Computed values

We ran ωB97M-V/SMD//B3LYP-D4 on the reaction of aqueous HF with Si(GeH3)2(OH)-H (a cluster model of SiGe) that breaks the Si-H bond (explicit solvation by 3 further H2O, 1 mol dm⁻³ etchant, by an associative mechanism) (remark: this method missed its lab check; the change with temperature is unreliable) and found that its activation free energy at 80 °C (largest rise from the reactants or any earlier minimum) is 79.4 kJ/mol and its common logarithm of the transition-state theory (TST) rate per bond per second in 1 molar etchant at 80 °C is 1.1. When HF2⁻ attack on a NbO(OH)2-ONbO(OH)2 cluster representing Nb2O5 with Nb–O bond rupture in aqueous medium (with 3 extra explicit water molecules and 1 M etchant, route where the new group first attaches to the metal) is calculated with ωB97M-V/SMD//B3LYP-D4 (remark: this method missed its lab check; the change with temperature is unreliable; the metal has fewer neighbors than in many solids, so may react far more easily than its film; the metal may hold too few waters; ωB97M-V's barriers on metals are below measured ones; forms with a further bridge, which can be much lower, were left out), the activation free energy at 80 °C (largest rise from the reactants or any earlier minimum) is 47.3 kJ/mol and the common logarithm of the transition-state theory (TST) rate per bond per second in 1 molar etchant at 80 °C is 5.9. When Si–N bond cleavage by HF together with H3O⁺ in the silicon nitride cluster model Si(OH)3-NH2 in aqueous solution (with 3 extra water molecules treated explicitly, 1 mol L⁻¹ preassembled etchant, via an associative pathway) is calculated with ωB97M-V/SMD//B3LYP-D4 (remark: this method missed its lab check; the change with temperature is unreliable; ωB97M-V's Si-N barriers are far below those from measured etch rates), the activation free energy at 80 °C (largest rise from the reactants or any earlier minimum) is 23.5 kJ/mol and the log₁₀(k_TST/s⁻¹) per bond (80 °C, [preassociated etchant] = 1 M) is 9.4. We ran ωB97M-V/SMD//B3LYP-D4 on the aqueous oxidation of the Si-H bond of Si(SiH3)3-H (a cluster model of silicon) by H2O2 with NH3 (multi-step oxidation pathway, 3 extra explicit waters, 1 mol L⁻¹ pre-associated etchant) (remark: this method missed its lab check; the change with temperature is unreliable; probably too high, as this functional overestimates saddles with a long O-O bond) and found that its activation free energy at 80 °C (largest rise from the reactants or any earlier minimum) is 138.1 kJ/mol and its log₁₀(k_TST/s⁻¹) per bond (80 °C, [preassociated etchant] = 1 M) is -7.6.